Calculated properties

orthorhombic LaAsTe in Pnma, +2.4% (001) biaxial strain by r2SCAN → energy difference ΔE with respect to the unstrained lattice 12.11 meV per atom, mean in-plane stress σ<sub>∥</sub> (positive = tensile) 2.730 GPa